DFT results

crystal, space group, system, theory, density of electronic states g(E) within roughly 0.2 eV on either side of the Fermi level [states/eV per atom], E_strained − E_unstrained [meV per atom], "average in-plane normal stress (+ tensile, − compressive) [GPa]"
Na2BaNBr, P4/mmm, +3% biaxial strain in the (110) plane, PBEsol, 0.304, 8.717, 1.847